Calculated properties

crystal, case, method, remark, net Bader charge of the cobalt atom in the ground state [e], "final-state Bader charge of Co, including the core-hole charge [e]", ground-state μ_spin(Co) [μ_B], spin moment on the cobalt atom in the core-hole final state [μ_B]
bare Co(0001) slab, "surface Co atom (bonded to 9 Co, and to N of the adsorbate; level with the adsorbate-free surface's top heavy atom; one of 2 alike) beside reacted NF3 (split into N (on Co) and 3 × F (on Co)), coverage = 1.19/nm2", r2SCAN on r2SCAN+rVV10 geometries, other products may be lower, 0.18, 0.06, 1.55, 0.28